monoclinic In<sub>2</sub>Ge<sub>2</sub>O<sub>7</sub>(110) with a hexagonal Zr(0001) overlayer
functional: r²SCAN+rVV10
remark: this method failed a lab check: work of separation
work of separation: 3.92 J/m²

cubic CaO(100) with a cubic BeTe(110) overlayer
functional: r²SCAN+rVV10
work of separation: 0.555 J/m²
shortest distance across: 1.50 Å
interface dipole: 2.12 eV

tetragonal CuAl<sub>2</sub>(110) with a hexagonal TaSi<sub>2</sub>(0001) overlayer
functional: r²SCAN+rVV10
work of separation: 3.50 J/m²
shortest distance across: 2.46 Å
contact potential: -0.124 eV

monoclinic Bi<sub>2</sub>Ti<sub>4</sub>O<sub>11</sub>(100) with a cubic AlP(100) overlayer
functional: r²SCAN+rVV10
work of separation: 1.44 J/m²
shortest distance across: 1.74 Å
interface dipole: 0.862 eV

hexagonal CdS(10-10) with a trigonal InSiTe<sub>3</sub>(0001) overlayer
functional: r²SCAN+rVV10
work of separation: 0.349 J/m²
shortest distance across: 3.15 Å
interface dipole: -0.852 eV

cubic Ta(110) with a cubic Na(110) overlayer, fit 3
functional: r²SCAN+rVV10
work of separation: 1.39 J/m²
shortest distance across: 3.08 Å
contact potential: -2.00 eV

cubic PbTiO<sub>3</sub>(100) with an orthorhombic InBr(010) overlayer
functional: r²SCAN+rVV10
work of separation: 0.517 J/m²
shortest distance across: 2.58 Å
interface dipole: -0.106 eV

hexagonal SrCuAs(11-20) with an orthorhombic PdGe(101) overlayer
functional: r²SCAN+rVV10
remark: this method failed a lab check: work of separation
work of separation: 1.57 J/m²

hexagonal Hf<sub>5</sub>Ge<sub>3</sub>(0001) with a trigonal HfTe<sub>2</sub>(0001) overlayer
functional: r²SCAN+rVV10
work of separation: 1.50 J/m²
shortest distance across: 2.90 Å
contact potential: 1.62 eV

F-43m BeTe(110) on F-43m CdS(110)
functional: r²SCAN+rVV10
work of separation: 1.30 J/m²
shortest distance across: 2.08 Å
interface dipole: 0.135 eV

hexagonal Li<sub>3</sub>P(10-10) with a cubic GeTe(111) overlayer, fit 2
functional: r²SCAN+rVV10
work of separation: 0.758 J/m²
shortest distance across: 2.45 Å
interface dipole: 2.20 eV

cubic ZrN(100) with a tetragonal SrNb<sub>4</sub>O<sub>6</sub>(001) overlayer
functional: r²SCAN+rVV10
work of separation: 1.35 J/m²
shortest distance across: 2.37 Å
contact potential: 0.698 eV

tetragonal InGaP<sub>2</sub>(100) [zincblende (110)] with a cubic HoS(100) overlayer
functional: r²SCAN+rVV10
remark: this method failed a lab check: work of separation
work of separation: 1.34 J/m²

P-1 Nb2Se9(010) on C2/m Ga2O3(100)
functional: r²SCAN+rVV10
work of separation: 0.301 J/m²
shortest distance across: 2.58 Å
interface dipole: -0.485 eV

R-3c NaNO3(10-11) on P63mc GaN(11-20)
functional: r²SCAN+rVV10
work of separation: 0.582 J/m²
shortest distance across: 2.03 Å
interface dipole: -1.10 eV

tetragonal CuInSe<sub>2</sub>(110) with an orthorhombic LaScO<sub>3</sub>(001) overlayer
functional: r²SCAN+rVV10
work of separation: 1.16 J/m²
shortest distance across: 1.93 Å
interface dipole: -1.16 eV

Au(001) on SnO2(110) (rutile structure)
functional: r²SCAN+rVV10
remark: this method failed a lab check: a work of adhesion's change between two substrates
work of separation: 1.18 J/m²
work of adhesion (at most twice the metal's surface energy): 1.18 J/m²
contact angle: 98.9 degrees

tetragonal CuInS<sub>2</sub>(110) with a cubic Na<sub>2</sub>S(110) overlayer
functional: r²SCAN+rVV10
work of separation: 0.711 J/m²
shortest distance across: 2.50 Å
interface dipole: -1.41 eV

cubic Nb<sub>3</sub>Ge(110) with a monoclinic Cu<sub>6</sub>Sn<sub>5</sub>(100) overlayer
functional: r²SCAN+rVV10
work of separation: 3.57 J/m²
shortest distance across: 2.50 Å
contact potential: 0.775 eV

I-42d CdSnAs2(100) on Pm-3m BaSnO3(100), fit 2
functional: r²SCAN+rVV10
work of separation: 0.647 J/m²
shortest distance across: 1.91 Å
interface dipole: 0.739 eV

film of cubic Rb2PtCl6(100) on monoclinic ScNbO4(010)
functional: r²SCAN+rVV10
work of separation: 0.304 J/m²
shortest distance across: 2.75 Å
interface dipole: -1.09 eV

tetragonal zirconia-structured ZrO<sub>2</sub>(001) covered by Re(0001)
functional: r²SCAN+rVV10
remark: this method failed a lab check: a work of adhesion's change between two substrates
work of separation: 1.52 J/m²
work of adhesion (at most twice the metal's surface energy): 1.52 J/m²
contact angle: 122 degrees

cubic Mg<sub>2</sub>Sn(111) with a cubic Fe(110) overlayer
functional: r²SCAN+rVV10
remark: this method failed a lab check: work of separation
work of separation: 2.02 J/m²

tetragonal InGaAs<sub>2</sub>(100) [zincblende (110)] with a tetragonal W<sub>5</sub>Si<sub>3</sub>(110) overlayer
functional: r²SCAN+rVV10
remark: this method failed a lab check: work of separation
work of separation: 2.30 J/m²